First-principles data

When AlWTiC (P-6m2, #187) is calculated with PET-OMAD-S (machine-learned potential), the E_form is -0.49 eV/atom. When TiSi2C3 (I-4m2) (+1% biaxial strain in the (001) plane) is calculated with PET-OMat-S (machine-learned potential), the volume per atom is 11.6 Å3/atom.